Computed values

| crystal | functional | remark | result |
|---|---|---|---|
| one Cu adatom on the Ru(0001) surface biaxially compressed by 3% | transition-state theory on r²SCAN+rVV10 | not checked against measurements | per-path rate constant for hopping in the lowest-barrier direction at 25 °C 3.1e+10 s⁻¹; per-path rate constant for hopping in the lowest-barrier direction at 100 °C 7.1e+10 s⁻¹ |
| a single Cu adatom on Rh(111) under 1.5% of biaxial compression | transition-state theory on r²SCAN+rVV10 with PBEsol's prefactor | not checked against measurements; the slab's magnetism may be an artefact; only a scale, as the barrier is under 3 kT | per-path rate constant for hopping in the lowest-barrier direction at 250 °C 1.5e+11 s⁻¹; per-path rate constant for hopping in the lowest-barrier direction at 400 °C 2.7e+11 s⁻¹ |
| single Cu adatom on the Ta(110) surface alloy with 25 at.% Au in the outermost layer | transition-state theory on PBEsol with r²SCAN+rVV10's prefactor | not checked against measurements; the added element's arrangement is assumed | per-path rate constant for hopping in the lowest-barrier direction at 25 °C 5600 s⁻¹; per-path rate constant for hopping in the lowest-barrier direction at 100 °C 300000 s⁻¹; per-path rate constant for hopping in the lowest-barrier direction at 250 °C 2.9e+07 s⁻¹; per-path rate constant for hopping in the lowest-barrier direction at 400 °C 3.6e+08 s⁻¹ |
| silicon adatom on silver (111) | transition-state theory on r²SCAN+rVV10 | this method missed its lab check on barriers; only a scale, as the barrier is under 3 kT | per-path rate constant for hopping in the lowest-barrier direction at 100 °C 2.6e+11 s⁻¹; per-path rate constant for hopping in the lowest-barrier direction at 250 °C 5.5e+11 s⁻¹; per-path rate constant for hopping in the lowest-barrier direction at 400 °C 8.3e+11 s⁻¹ |